Calculated properties

[CCSD(T)//ωB97X-D3(BJ)] gaseous CoCp(N2), name: (cyclopentadienyl)(dinitrogen)cobalt (remark: not checked against measurements): adiabatic ionization energy = 6.96 eV, adiabatic electron affinity = 0.63 eV
[CCSD(T)//ωB97X-D3(BJ)] gaseous TeCl(NHtBu), name: (tert-butylamido)chlorotellurium (remark: not checked against measurements; the ion is at best metastable): adiabatic ionization energy = 7.86 eV
[ωB97M-V//ωB97X-D3(BJ)] gaseous Y(NH2)(NEtMe), name: amido(ethylmethylamido)yttrium (remark: not checked against measurements): adiabatic ionization energy (the cation is rearranged) = 5.09 eV
[r2SCAN-D4//ωB97X-D3(BJ)] gaseous Co(SiH3)(CO)3, name: tricarbonyl(silyl)cobalt (remark: not checked against measurements; the double hybrid and the other functionals disagree): adiabatic ionization energy (the cation is rearranged) = 7.99 eV, adiabatic electron affinity (the anion is rearranged) = 2.35 eV, anion vertical detachment energy (the anion is rearranged) = 2.89 eV